DFT results

amorphous GaZnO_x (Ga/Zn = 1/2), Zn atom (bonded to 4 O at 1.87 to 2.25 Å), defect-free, quenched sample 7 by LAK on r2SCAN geometries (remark: such values missed their lab check; a learned potential made the glass) => ⁶⁷Zn quadrupole coupling constant (C_Q) 41.6 MHz
amorphous InZnO_x (In/Zn = 1/3), Zn atom (bonded to 4 O; 2.78 Å from the defect) at an O vacancy (charge +2; the missing O was bonded to 1 In and 3 Zn; nearest metals Zn at 2.1 Å, Zn at 2.1 Å, In at 2.5 Å, Zn at 2.8 Å and In at 3.3 Å) by HSE06 on r2SCAN geometries (remark: such values missed their lab check; a learned potential made the glass) => ⁶⁷Zn quadrupole coupling constant (C_Q) 34.0 MHz
amorphous GaZnO_x (Ga/Zn = 1/1), Zn atom (bonded to 4 O at 1.94 to 2.02 Å) (the higher in coupling of 2 such), defect-free, quenched sample 5 by r2SCAN with semicore states (remark: such values missed their lab check; a learned potential made the glass) => ⁶⁷Zn quadrupole coupling constant (C_Q) 24.7 MHz
amorphous In-Zn oxide (In:Zn = 1:5), Zn atom (bonded to 3 O and 1 H; to 4 O without the defect; 1.68 Å from the defect) at an O vacancy with one H 4.0 Å away (charge -1; as H on metal; the missing O was bonded to 4 Zn; the metals nearest to the vacant site are In at 1.9 Å, Zn at 2.0 Å, Zn at 2.0 Å, Zn at 2.0 Å and In at 3.2 Å) by r2SCAN (remark: such values missed their lab check; a learned potential made the glass; it may ionize in a larger cell; metals trap two of the electrons, and in HSE06 such forms are almost never as stable as charge +1) => ⁶⁷Zn quadrupole coupling constant (C_Q) 13.5 MHz, EFG asymmetry parameter η 0.65